Calculated properties

crystal	case	theory	result
gas-phase reaction Ta(CH$_{3}$)Cl$_{2}$F$_{2}$ + HF → TaCl$_{2}$F$_{3}$ + CH$_{4}$	-	ωB97X-D3(BJ)	Ta-C distance (reacting bond in the first reactant) 2.12 Å; Ta-C Mayer bond order (reacting bond in the first reactant) 1.10; Hirshfeld charge on the Ta in the first reactant 0.75 e; H-F distance (reacting bond in the second reactant) 0.93 Å; H-F Mayer bond order (reacting bond in the second reactant) 0.97
gas-phase adduct of Ta(CH$_{3}$)$_{3}$Cl$_{2}$ with N$_{2}$H$_{4}$ preceding protonolysis to Ta(NH$_{2}$NH)(CH$_{3}$)$_{2}$Cl$_{2}$ and CH$_{4}$	singlet	ωB97X-D3(BJ)	Ta-C distance (bond that the reaction breaks) 2.18 Å; Ta-C Mayer bond order (bond that the reaction breaks) 1.10; H-N distance (bond that the reaction breaks) 1.01 Å; H-N Mayer bond order (bond that the reaction breaks) 0.94; Ta-N distance (bond that the reaction forms) 2.32 Å; Ta-N Mayer bond order (bond that the reaction forms) 0.75
vapor-phase conversion of TaH(CH$_{3}$)$_{2}$Cl$_{2}$ and AlH$_{3}$ into TaH$_{2}$(CH$_{3}$)Cl$_{2}$ and AlH$_{2}$(CH$_{3}$) by exchange of ligands	-	ωB97X-D3(BJ)	Ta-C distance (reacting bond in the first reactant) 2.13 Å; Ta-C Mayer bond order (reacting bond in the first reactant) 1.10; Hirshfeld charge on the Ta in the first reactant 0.63 e; Al-H distance (reacting bond in the second reactant) 1.59 Å; Al-H Mayer bond order (reacting bond in the second reactant) 0.95; Hirshfeld charge on the Al in the second reactant 0.49 e